First-principles data

According to DFT (r2SCAN), the hydrogen interstitial paired with a copper vacancy in cuprite (copper(I) oxide) (charge 0, C3v symmetry) (remark: may depend on the cell's size and k-points) has a hydrogen–oxygen bond distance in the defect center of 1.030 Å, a H···A distance (A = nearest acceptor faced by the defect H, here O) of 1.572 Å and a net integrated spin magnetization of 0 μ_B.

According to HSE06 at r²SCAN's lattice, the hydrogen interstitial paired with lanthanum-site strontium in hexagonal lanthana (charge 0, C1 symmetry) has a hydrogen–oxygen bond distance in the defect center of 0.968 Å and a H···A distance (A = nearest acceptor faced by the defect H, here O) of 2.043 Å.

At the PBEsol at r²SCAN's lattice level, the hydrogen interstitial paired with hafnium-site lanthanum in ferroelectric orthorhombic hafnia (charge 0, C1 symmetry) shows a hydrogen–oxygen bond distance in the defect center of 0.991 Å and a H···A distance (A = nearest acceptor faced by the defect H, here O) of 1.849 Å.